Computed values

When tetragonal (P42/nmc) ZrO2 with Al on 12.5% of the cation sites and compensating vacancies on 3.12% of the O sites (clamped to the polar phase's (111) plane at -2% biaxial strain, in its own lowest orientation, one quasi-random Zr28Al4O62 cell) is calculated with r²SCAN+rVV10 (remark: the tetragonal cell is distorted, and is tetragonal only on average), the unit-cell volume per cation site is 32.84 Å³ and the mean of the two in-plane normal stresses (positive in tension) is -2.4 GPa. We ran r²SCAN+rVV10 on polar o-ZrO2 co-doped on the cation sublattice with Ba (3.12%) and Ta (6.25%) (σ = 0, one Zr29Ta2BaO64 SQS supercell, coherent polarization reversal with polar/spacer layer exchange) and found that its volume per cation at the transition state is 34.49 Å³ and its computed band gap Eg (at the transition state) is 4.3 eV.